compound & case & functional & remark & result \\
\hline
a-Te65As27S8 & - & r2SCAN with HSE06's shift & a learned potential made the glass & real part of the refractive index at 1550 nm 4.461 \\
a-Se79As16P5 & - & r2SCAN+rVV10 & a learned potential made the glass & mass density (ρ) 4.22 g/cc \\
a-Al0.25Si0.125O0.625 & Cl dopant on an O site (Cl_{O}), mean of the individual site values & HSE06 & this method failed its lab check; a learned potential made the glass; HSE06 spreads holes too much in silica; the carrier often lies away from the defect & ε(+1/0) − E_v 4.78 eV; E_c − ε(+1/0) 0.96 eV; ε(0/-1) − E_v 4.07 eV; E_c − ε(0/-1) 1.67 eV; ε(+1/-1) − E_v 4.42 eV; E_c − ε(+1/-1) 1.31 eV \\
a-HfO2-SiO2-Al2O3-Y2O3 (32.1 mol% SiO2, 14.1 mol% Al2O3 and 14.1 mol% Y2O3, balance HfO2) & - & r2SCAN+rVV10 & a learned potential made the glass & harmonic c_V at 100 K 0.161 J/(g K); harmonic c_V at 150 K 0.248 J/(g K); harmonic c_V at 200 K 0.318 J/(g K); harmonic c_V at 250 K 0.373 J/(g K); harmonic c_V at 300 K 0.416 J/(g K); harmonic c_V at 400 K 0.474 J/(g K) \\
a-SnO2-In2O3-SiO2 (32.7 mol% SiO2 and 21.2 mol% In2O3, balance SnO2) & - & r2SCAN+rVV10 & a learned potential made the glass & harmonic c_V at 100 K 0.174 J/(g K); harmonic c_V at 150 K 0.258 J/(g K); harmonic c_V at 200 K 0.324 J/(g K); harmonic c_V at 250 K 0.375 J/(g K); harmonic c_V at 300 K 0.414 J/(g K); harmonic c_V at 400 K 0.467 J/(g K) \\
amorphous Ta78Si22 oxide & - & r2SCAN+rVV10 & a learned potential made the glass & 300 K min. thermal conductivity (Cahill-Pohl) 0.77 W/m-K; high-temperature minimum thermal conductivity (Cahill model) 0.83 W/m-K; longitudinal wave velocity 4.08 km s⁻¹; shear-wave velocity V_S 2.30 km s⁻¹ \\
a-Se57Te37Ge6 & - & r2SCAN with HSE06's shift & a learned potential made the glass & real part of the refractive index at 1550 nm 3.568 \\
a-Se41Te28Sb19Ge12 & - & r2SCAN+rVV10 & a learned potential made the glass; this method failed its lab check; its conductivities tend to be low & Allen-Feldman thermal conductivity at 300 K 0.132 W/m-K; thermal diffusivity D at T = 300 K 0.108 mm²/s \\
Ni55Mo45 amorphous alloy & - & r2SCAN & a learned potential made the glass & mass density (ρ) 9.69 g/cc \\
a-Al0.25Hf0.125O0.625 & W dopant on a Hf site (W_{Hf}), mean of the individual site values & HSE06 & this method failed its lab check; a learned potential made the glass & ε(+2/+1) − E_v 2.58 eV; E_c − ε(+2/+1) 3.15 eV; ε(+1/0) − E_v 3.52 eV; E_c − ε(+1/0) 2.21 eV; ε(0/-1) − E_v 4.63 eV; E_c − ε(0/-1) 1.10 eV \\
Fe76B16Si8 amorphous alloy & - & r2SCAN & a learned potential made the glass & harmonic c_V at 500 K 0.507 J/(g K); harmonic c_V at 600 K 0.516 J/(g K) \\
a-Hf0.83Lu0.17O0.77N0.77 & - & r2SCAN+rVV10 & a learned potential made the glass; this method failed its lab check; its conductivities tend to be low & thermal conductivity at 600 K from Allen-Feldman theory 0.950 W/m-K \\